DFT results

| Crystal | System | Functional | Remark | Result |
|---|---|---|---|---|
| free-standing ZrO2 slab (parent phase: tetragonal P42/nmc, orientation: (001), cation layers: 6) | indexed with a = 3.6 Å, b = 3.6 Å, c = 5.2 Å, 1 × (3 O → 2 N) per face per 26 Å² cell | one-shot HSE06 on r2SCAN+rVV10 orbitals and geometries | this method missed its lab check; it may have no barrier to the lower form; only metastable; the k-mesh can miss a band edge | IP (bulk VBM, average of both sides) 6.87 eV |
| vacuum-separated HfO2 (110) slab containing 8 cation planes and constructed from the non-centrosymmetric orthorhombic structure (space group Pca2_1) | c-axis polarization, 3 H2O added to each side of the slab, in-plane cell area 36 Å² | one-shot HSE06 on r2SCAN+rVV10 orbitals and geometries | not checked against measurements; sensitive to the arrangement of H; the k-mesh can miss a band edge | ionization energy averaged over both surfaces 6.59 eV; electron affinity E_vac − EC (avg. of both sides) 0.70 eV; calculated band gap (counting any surface states) 5.9 eV |